DFT results

At the r2SCAN level, a neutral Y vacancy (V_Y) in rock-salt YSe in Fm-3m (Y-rich) shows a defect formation energy (no ionic relaxation) of 0.58 eV.

According to HSE06, an oxygen divacancy (V_O–V_O) in α-Al2O3 in R-3c has a metastable charge-state transition level (+4/+3) referenced to the VBM of 3.27 eV, a metastable charge-state transition level (+4/+3) under the CBM of 4.84 eV, a metastable charge-state transition level (+3/+2) referenced to the VBM of 2.67 eV and a metastable charge-state transition level (+3/+2) under the CBM of 5.44 eV.

At the r2SCAN+rVV10 with HSE06 band edges level, Mg2Al2Se5 in P-3m1 shows a p-type doping limit above the VBM of 0.55 eV and an n-type Fermi-level limit below the conduction band edge of 0.58 eV.

At the r2SCAN with HSE06 band edges level, antisite Ga on the S sublattice (Ga_S) in CaGa2S4 in Fddd (site 32h at 0.0 0.34 0.5) (remark: further charges may be stable) shows a zero-phonon line energy E_ZPL for capture of a hole by the defect with charge -1 of 2.34 eV, a reorganization energy for hole capture by the q = -1 defect of 0.73 eV, a PL peak position for radiative hole capture by the -1 charge state of 1.61 eV and an emission FWHM at 300 K for hole capture in charge state -1 of 0.47 eV.

At the r2SCAN+rVV10 level, a neutral O vacancy (V_O) in ZrMo2O8 in C2/m (site 4i at 0.39 0 0.63, O-rich) shows a defect formation energy (no ionic relaxation) of 4.97 eV and a change in net magnetisation of 2 μB.

According to r2SCAN with HSE06 band edges, Y on V's site in scheelite-type YVO4 in I41/a (remark: further charges may be stable) has a PL FWHM (300 K, electron capture, initial charge -1) of 0.62 eV.

According to HSE06, Al5C3N(0001) in P63/mmc (outermost layer Al, subsurface C, from the bulk band edges) has an electron affinity χ of 2.35 eV.

According to r2SCAN, Gd3ONSe2(1 0 0) in C2/m (outermost layer Se, subsurface Gd, from the bulk band edges) has a VBM depth below vacuum of 6.57 eV.